Computed values

MACE-MPA-0 (machine-learned potential) gives RbEuO2 (space group R-3m) a formation energy per atom of -2.33 eV per atom.
TM gives Sc2HfTiRu2Co2 (space group P4mm) (1 + 1 superlattice) (remark: doubtful: it includes the strain energy of another functional's geometry) a formation energy per atom of -0.53 eV per atom.
PET-OMAD-S (machine-learned potential) predicts that In₃AgSbAsSe₂ (space group Pmm2) ((1,1) superlattice) has a formation energy per atom of -0.23 eV per atom.
DFT (PBEsol) gives PbSnCa₂AsP (space group Pm) ((2,2) superlattice) a formation energy per atom of -0.71 eV per atom.
r²SCAN+D3(BJ) predicts that a two-dimensional crystal of GaTeSiAs has a formation energy per atom of -0.12 eV per atom.
PET-OMat-S (machine-learned potential) predicts that Ag2AlInSe4 (space group Pm) (1 + 1 superlattice) has a formation energy per atom of -0.45 eV per atom.
r²SCAN+rVV10 gives Sn2ZnCdTe4 (space group P3m1) (2 + 2 superlattice) a formation energy per atom of -0.25 eV per atom.
PET-MAD-S 1.6 (machine-learned potential) predicts that Sr4CaCdN2Bi2 (space group P4/mmm) (1 + 1 superlattice) has a formation energy per atom of -0.97 eV per atom.
r²SCAN+SOC gives Ir₂Ti (space group C2/m) (remark: doubtful: it includes the strain energy of another functional's geometry) a formation energy per atom of -0.81 eV per atom.
HSE06 hybrid DFT gives ScYN₂ (space group P4/mmm) ((3,3) superlattice) a formation energy per atom of -1.95 eV per atom.
DFT-LDA gives TlRbF₂ (space group Pmmn) ((2,2) superlattice) (remark: doubtful: it includes the strain energy of another functional's geometry) a formation energy per atom of -2.44 eV per atom.
DFT (PBEsol) predicts that Ti4CrWAl2Ga2 (space group P2/m) (2 + 2 superlattice) has a formation energy per atom of -0.22 eV per atom.
N12 gives AgLiP₂ (space group Cc) (remark: doubtful: it includes the strain energy of another functional's geometry) a formation energy per atom of -0.16 eV per atom.
DFT (PBEsol) predicts that B19 PtMo has a formation energy per atom of -0.36 eV per atom.
HSE06 hybrid DFT predicts that V₆TiHf (space group P2₁/m) ((2,2) superlattice) has a formation energy per atom of 0.06 eV per atom.
MACE-MPA-0 (machine-learned potential) predicts that Zr₆CN₂ (space group P-31m) has a formation energy per atom of -1.06 eV per atom.
MS0 gives CoFeTa₄ (space group I422) (remark: doubtful: it includes the strain energy of another functional's geometry) a formation energy per atom of -0.15 eV per atom.
DFT (PBEsol) predicts that IrSiP (space group Pmn2₁) has a formation energy per atom of -0.65 eV per atom.
PET-MAD-S 1.6 (machine-learned potential) gives W₃Mo₃Ge₂ (space group R-3) ((2,2) superlattice) a formation energy per atom of 0.00 eV per atom.
r2SCAN meta-GGA gives Ga₂ZnCu₄Mn (space group P4/mmm) (remark: doubtful: it includes the strain energy of another functional's geometry) a formation energy per atom of -0.10 eV per atom.
HSE06 hybrid DFT gives AlFeMn₂ (space group P4/mmm) (remark: doubtful: it includes the strain energy of another functional's geometry) a formation energy per atom of 0.29 eV per atom.
DFT (PBEsol) gives SrCaRh2O2 (space group Pmmm) (2 + 2 superlattice) a formation energy per atom of -1.29 eV per atom.
rSCAN gives Zn₂NaCsP₂ (space group P4mm) (remark: doubtful: it includes the strain energy of another functional's geometry) a formation energy per atom of -0.47 eV per atom.
PET-OMat-S (machine-learned potential) gives ZnZrHfN (space group C2/m) ((2,2) superlattice) a formation energy per atom of -1.08 eV per atom.
DFT (PBEsol) gives RhTa₆Sb (space group Pm-3) ((1,1) superlattice) a formation energy per atom of -0.15 eV per atom.
DFT (PBEsol) predicts that Ta3Rh (space group Pm-3n) has a formation energy per atom of -0.33 eV per atom.
DFT (PBEsol) gives Mg2LiY (space group P4/mmm) (1 + 1 superlattice) a formation energy per atom of -0.05 eV per atom.
PET-OMat-S (machine-learned potential) gives CoNbSi (space group F-43m) a formation energy per atom of -0.60 eV per atom.
SevenNet-l3i5 (machine-learned potential) gives Sn₂Ta₂La (space group I4/mmm) a formation energy per atom of -0.19 eV per atom.
PET-OMAD-S+D3(BJ) (machine-learned potential) gives BiInSe₂ (space group R-3m) a formation energy per atom of -0.37 eV per atom.
SevenNet-l3i5 (machine-learned potential) gives Ga₂ZnIr₄Fe (space group P4/mmm) (remark: doubtful: it relaxed to a cell whose proportions differ from the given one's by over 8%) a formation energy per atom of -0.27 eV per atom.
r2SCAN meta-GGA gives MgBaO₄ (space group C2) a formation energy per atom of -1.79 eV per atom.